SiO2(101) surface (α-cristobalite) bearing 4.9 OH/nm² as single silanols, reaction O-H* + SiH2(NHtBu)2 → O-SiH2(NHtBu)* + tBuNH2 (first ligand exchange), 1.63 nm² cell by r2SCAN+rVV10 (remark: not checked against measurements) -> adsorption energy before reaction (negative if bound) -1.15 eV, reaction energy (from the separated reactants to the separated products) -1.21 eV, reaction energy (from the separated reactants to the adsorbed products, before desorption) -1.70 eV, desorption energy of the gaseous product 0.49 eV
electron-induced dipolar dissociation of gaseous CH2Br into H⁻ and CHBr⁺ by CCSD(T)//ωB97X-D3(BJ) (remark: not checked against measurements) -> thermochemical threshold energy at 0 K 12.57 eV
θ-aluminium oxide, Mg_Al–H_i complex, in its lowest form at each charge by HSE (remark: the supercell may bias an open shell's anisotropy; not checked against measurements) -> lowest principal value of the elastic dipole (positive if it expands the crystal) (charge +1, Fermi level at the valence band top) 3.3 eV, middle principal value of the elastic dipole (positive if it expands the crystal) (charge +1, Fermi level at the valence band top) 11.5 eV, highest principal value of the elastic dipole (positive if it expands the crystal) (charge +1, Fermi level at the valence band top) 15.0 eV
adlayer of iPr-dad on Al/Ni-terminated NiAl(110), 1.64 nm² cell, iPr-dad: 1,4-diisopropyl-1,4-diazabutadiene by optB88-vdW//rev-vdW-DF2 (remark: not checked against measurements) -> mean adsorption energy per adsorbate (negative if bound) (0.6 per nm²) -2.24 eV, mean adsorption energy per adsorbate (negative if bound) (1.2 per nm²) -2.24 eV, mean adsorption energy per adsorbate (negative if bound) (1.8 per nm²) -2.13 eV, mean adsorption energy per adsorbate (negative if bound) (2.4 per nm²) -1.47 eV
bare Ir(111) surface, surface Ir atom (bonded to 9 Ir, and to In of the adsorbate; level with the adsorbate-free surface's top heavy atom; one of 3 alike) beside reacted InMe3 (split into CH3In (on Ir) and 2 × CH3 (on Ir)), coverage 0.98 per nm² by r2SCAN on r2SCAN+rVV10 geometries (remark: other products may be lower) -> Bader charge of Ir (ground state) -0.22 e, Bader charge of Ir (with the core hole, counting its charge) -0.35 e, range of the initial-state Ir 4f7/2 shifts over the like atoms (highest less lowest) 0.05 eV
Si DB with three O nearest neighbours near the Si(001)/SiO2 interface (model #4), 3.3 Å into the amorphous SiO2 from interface 1, total charge 0, reaction: Si• + H2 → Si-H + H by r²SCAN (remark: one path at one site in one model; the products have a lower arrangement; the same calculation in HSE06 missed its lab check) -> energy of the final state relative to the neutral dangling bond alone and H2 in the gas 0.38 eV
barium metal [Cmcm], r2SCAN structure, axes a < c < b by PBEsol + Boltzmann transport with a constant mean free path (remark: not checked against measurements; the structure isn't fully relaxed; the lattice has imaginary phonons at 295 K in one or more functionals) -> transverse orbital magnetoresistance Δρ/ρ (averaged over three axes, with field times mean free path at 100 T nm) 2.3 %, transverse orbital magnetoresistance Δρ/ρ (averaged over three axes, with field times mean free path at 1000 T nm) 74 %, longitudinal orbital magnetoresistance Δρ/ρ (averaged over three axes, with field times mean free path at 100 T nm) 0.60 %, longitudinal orbital magnetoresistance Δρ/ρ (averaged over three axes, with field times mean free path at 1000 T nm) 13 %
Ru(0001) slab, initially bare, with F surface coverage of 4.0 atoms per square nanometre, 0.76 nm² cell by r2SCAN+rVV10 -> number of broken back bonds in the cell 0.0
oxygen interstitial (O_i) in low-density amorphous InGaZnO4, density 5.53 g/cc, at a site where it rests at charge 0 as a peroxide ion, with O bonded to Ga at 1.99 Å, Zn at 2.10 Å, Zn at 2.43 Å, and O bonded to Zn at 1.98 Å, Zn at 2.01 Å by HSE (remark: a learned potential made the glass; not checked against measurements, and a related check on crystals missed; one site in one model) -> transition level above valence band (0/-2) 1.42 eV
dissociation of adsorbed HCl into Cl* and H* on Rh(111) at a Cl precoverage of 7.0 nm⁻², 1.01 nm² cell by optB88-vdW//rev-vdW-DF2 (remark: the same calculation in rev-vdW-DF2 missed its lab check on clean surfaces' barriers; any barrier to entering the layer is left out) -> energy of the transition state relative to the gas-phase reactant 0.16 eV
zinc-blende GaP [F-43m], C on Ga's site, charge -1, C relaxed off the site, no free-carrier scattering by HSE06 (partly with r2SCAN force constants) + T-matrix and Boltzmann transport (remark: the same calculation in r2SCAN missed its lab check on dopants that give free carriers; the defect's scattering is probably a little low; from a small supercell, whose images affect the defect strongly) -> threshold defect concentration (lowering the lattice thermal conductivity at 300 K by 10%) 3.4e+18 cm⁻³, threshold defect concentration (lowering the lattice thermal conductivity at 300 K by 50%) 4.7e+19 cm⁻³
bare AlN(10-10), band of the antisymmetric N-C stretch of CH3 bonded to N (mixed with the skeletal bend at Al bonded to four N; one mode per cell) at the reacting site after the step SiMe3(NMe2) → SiMe3* + NMe2*, 0.9 nm² cell by GGA-PBEsol (remark: not checked against measurements; the product may have lower forms; rough, from few k-points) -> infrared intensity (per cell, summed over both in-plane directions) 150 km/mol
Cl substituting for Al at the coincidence interface of NiAl(110) with bcc Ta(110), one solute atom per 0.70 nm², matched at 2:3 surface cells, rotated by 0°, Ta strained by 0.1% and 0.1% by RPBE (remark: not checked against measurements; an idealized interface, with no sites tried inside the Ta) -> segregation energy from a substitutional site in bulk NiAl (negative if bound) (most stable site) -1.57 eV
surface reaction SiCl2F2* → SiClF2* + Cl* on the Ni-terminated δ-Ni2Si(100) surface (axes b < a < c) by r2SCAN+rVV10//rev-vdW-DF2 (remark: the same calculation in rev-vdW-DF2 missed its lab check) -> activation barrier from the adsorbed reactant 0.30 eV, energy of the transition state relative to the gas-phase reactant -0.66 eV
β-Si3N4(0001) with 6.0 NH2/nm² and 6.0 NH/nm², band of the C-H stretch of CH3 bonded to N (the highest in wavenumber of 3 such; one mode per cell) at the reacting site after the step N-H* + HfCp(NMe2)3 → N-Hf(C5H5)(NMe2)2* + HNMe2, 1.5 nm² cell by r2SCAN+rVV10 (remark: not checked against measurements; the product may have lower forms) -> infrared intensity (per cell, field normal to the surface) 3.1 km/mol
Ir(CH2CHCH2)(CH2CCH2)(ads) → Ir(CH2CHCH2)(ads) + CH2CCH2(ads) on IrSi(011) with Si termination, axes b < a < c by rev-vdW-DF2 (remark: this method puts whole depositions too far uphill) -> reaction energy (each species adsorbed separately) 0.31 eV
two-atom system of uncharged F and Ba in free space, lowest electronic state found, head-on collision, by centre-of-mass energy by scalar-relativistic LDA (remark: not checked against measurements) -> distance of closest approach (at 1000 eV) 0.4915 Å, distance of closest approach (at 3000 eV) 0.3258 Å
gaseous SnCl3(SMe2), name: trichloro(dimethyl sulfide)tin by ωB97M-V//ωB97X-D3(BJ) (remark: not checked against measurements) -> adiabatic ionization energy 6.69 eV
ligand-dissociation step Mo(cyclo[CCHCHCHCH])* ⟶ Mo* + cyclo[CCHCHCHCH]* at the Mo(110) surface by harmonic transition-state theory on optB88-vdW//rev-vdW-DF2 (remark: the same calculation in rev-vdW-DF2 missed its lab check on barriers; the saddle has no imaginary mode on a rigid slab) -> log10 of the forward rate constant in s⁻¹ (200 °C) 10.4, log10 of the forward rate constant in s⁻¹ (300 °C) 10.7, log10 of the forward rate constant in s⁻¹ (400 °C) 10.9, log10 of the backward rate constant in s⁻¹ (300 °C, per site at unit coverages) 10.3
the reaction BH2OH* → BH2* + OH* on W(110) by harmonic transition-state theory on RPBE//rev-vdW-DF2 -> log10 of the forward rate constant in s⁻¹ (200 °C) 6.0, log10 of the forward rate constant in s⁻¹ (300 °C) 7.3, log10 of the forward rate constant in s⁻¹ (400 °C) 8.2, log10 of the backward rate constant in s⁻¹ (300 °C, per site at unit coverages) 5.3, log10 of the reaction probability per collision from the gas (300 °C) 0.0
tetragonal barium titanium oxide, Cu_Ti by HSE (remark: the perfect host is probably unstable at 0 K; this method missed its lab check on levels) -> emission width at 300 K (hole capture at charge -3) 0.68 eV
Σ11 (113)[1-10] symmetric tilt grain boundary in diamond-cubic Si by r²SCAN -> radius of the largest interstitial hole, to the nearest nucleus 3.09 Å
sinoite (disilicon dinitride oxide), Fe_Si, charge -2, spin 2, about C1 symmetry, nucleus: Si with 3 N at 1.64 to 1.75 Å and 1 O at 1.65 Å, 2.97 Å from the atom with the most spin by HSE (remark: the isotropic part lacks core polarization) -> isotropic ²⁹Si hyperfine coupling a -0.97 MHz, axial ²⁹Si hyperfine coupling b (A∥ = a + 2b) -0.48 MHz
hydrogenated amorphous silicon nitride (a-SiN:H, 20 at.% H, Si44N62H26 supercell), one H2O molecule, at one cell's lowest site, centred 2.06 Å from the nearest atom of the undisturbed glass, closest contact H to H 1.69 Å by r2SCAN on r2SCAN+rVV10 geometries (remark: not checked against measurements; the glass is a bond-switching model; for the intact gas, which may also react with the glass) -> solution energy (from the free gas, negative if bound) -0.47 eV
wurtzite-structure AlN alloyed with Y at 8.33% cation-site occupancy, Y atoms filling entire columns along c, stress-free, Al44Y4N48 cell by GGA-PBEsol (remark: the same calculation in r2SCAN+rVV10 missed its lab check) -> optical permittivity perpendicular to c 4.87, optical permittivity along c 4.98
wurtzite-structure GaN with 29.2% of its cation sites occupied by Sc, stress-free, one quasi-random Ga34Sc14N48 cell by DFT-LDA (remark: not checked against measurements) -> electromechanical coupling kt² 8.3 %
dissociative electron capture by gaseous TiCl2(NH2)2 to form the TiCl2(NH2)⁻ anion and neutral NH2 by ωB97M-V//ωB97X-D3(BJ) (remark: not checked against measurements; unsure, as CCSD(T) disagrees) -> thermochemical threshold energy at 0 K 1.95 eV
graphite(0001), one impact of a neutral 5 eV Ar atom, incident at 60° from the normal, on a line that passes 1.80 Å from C at the top and 0.95 Å from C at the top, slab at 0 K, depths below the host's highest atom, negative above it by r2SCAN molecular dynamics (remark: the total energy wasn't well conserved; one trajectory, not a mean) -> gain in potential energy (at 207.9 fs) 0.15 eV
adsorbate-free monoclinic ZrO2(001), etch step HCl(g) → Cl (on 2 Zr) + H (on 1 O) (HCl splitting its H-Cl bond, starting over Zr and O), 1.07 nm² cell by r2SCAN+rVV10 (remark: the surface is metastable, as it has a lower form; charges from the smooth valence density) -> total Bader charge of the atoms that came from the gas (with the products adsorbed) -0.05 e
wurtzite-structure GaN with 4.17% of its cation sites occupied by Y, stress-free, one quasi-random Ga46Y2N48 cell, lowest unconstrained path found for polarization reversal in 48 formula units by r2SCAN+rVV10 -> volume per cation site (at the transition state) 23.70 Å³, c/a ratio (at the transition state) 1.653, calculated band gap (at the transition state) 2.2 eV
dissociation of gaseous SiF3(OAc)⁺ into SiF2(OAc) and F⁺ by ωB97M-V//ωB97X-D3(BJ) (remark: not checked against measurements) -> dissociation energy at 0 K 13.74 eV
cyclo[C(CHC)CHCHCHCH]* on Al-terminated RuAl(100) by rev-vdW-DF2 (remark: this method missed its lab check) -> formation energy (against CH4(g) and H2(g)) 8.18 eV